DFT results

transition-state theory on r²SCAN+rVV10 predicts that the reaction Te (adatom) + Si (top layer) → Te (top layer) + Si (adatom) (an adatom's exchange into the top layer) on clean strained Si(001)-(2×1), ε_∥ = −1.5% (2.29 nm² cell) (remark: not checked against measurements) has a log10 of k in 1/s for the activated step at a temperature of 400 °C of -1.4, a log10 of k in 1/s for the activated step at a temperature of 600 °C of 1.9, a log10 of k in 1/s for the activated step at a temperature of 800 °C of 4.0 and a log10 of k in 1/s for the activated step at a temperature of 1000 °C of 5.4.

rev-vdW-DF2//r²SCAN+rVV10 predicts that the reaction Ru(tmm)(CO)3 → C7H5O3Ru* + H* (by C-H scission; Ru(tmm)(CO)3 = tricarbonyl(trimethylenemethane)ruthenium) at a full inhibitor layer of pentanenitrile (bound by BuCN → C5H8N* + ½ H2; 2.5 per nm²), less one molecule per cell, on clean ruthenium (0001) surface (1.57 nm² cell) (remark: not checked against measurements) has an apparent barrier (transition state vs. separated reactants) of -2.36 eV, an activation barrier from the adsorbed state of 0.46 eV, a change in transition-state energy due to the inhibitor (inhibited − uninhibited, most favorable site on each) of 0.67 eV and an E(adsorbed products) − E(separated reactants) of -2.77 eV.